Calculated properties

crystal, space group, functional, result
Nb3YBa4O12, "Im-3m, No. 229", DFT-r2SCAN, energy of formation -3.2 eV/atom
Y4SiTeS2, P2/m, DFT-r2SCAN, resistivity times mean free path along worst axis 37.6 ×10⁻¹⁶ Ω m²
ZnSrNa2Sb2, "Pmc2_1, No. 26", r2SCAN+rVV10, elastic constant (C11) 72.9 GPa; elastic constant (C12) 20.4 GPa; elastic constant (C13) 21.1 GPa; elastic constant (C22) 55.2 GPa; elastic constant (C23) 22.0 GPa; elastic constant (C33) 56.2 GPa
CaZnOS (calcium zinc oxysulfide), "Pca2_1, No. 29", DFT-r2SCAN, volume 18 Å³/atom
NpPbCa2O6, "R3, No. 146", DFT-r2SCAN, calculated band gap 2.1 eV
Al4AuYSi2, "R-3m, No. 166", DFT-r2SCAN, mean Bader basin volume (Y) 16.4 Å³; mean Bader basin volume (Au) 38.6 Å³; mean Bader basin volume (Al) 7.8 Å³; mean Bader basin volume (Si) 34.4 Å³
GaLi2NaSb2, "Pmc2_1, No. 26", r2SCAN shifted to the HSE06 gap, calculated onset above band gap 0.17 eV; onset of direct absorption at 10 per μm 1.70 eV; direct absorption at 589 nm 22 per μm; efficiency of an ideal solar cell 0.5 μm thick by direct absorption 8.1 %
C4H8CuN2O4, "P2_1/c, No. 14", r2SCAN+rVV10, nearest neighbours (N–H) 1.02 Å; nearest neighbours (H–C) 1.09 Å; nearest neighbours (C–O) 1.24 Å; nearest neighbours (Cu–O) 1.94 Å
NpGdPO, "Pmc2_1, No. 26", DFT-r2SCAN, largest spin moment within a sphere 6.89 μB; best other order less best altermagnet -40 meV per magnetic atom
NpEu6O12, "R-3, No. 148", DFT-r2SCAN, mean Bader charge (Eu) 2.06 e; mean Bader charge (Np) 2.78 e; mean Bader charge (O) -1.26 e
Tl4LiI5, "R-3m, No. 166", r2SCAN+rVV10, energy of formation -0.8 eV/atom
La2S6O21, "P-1, No. 2", DFT-r2SCAN, r2SCAN gap without the coupling 5.06 eV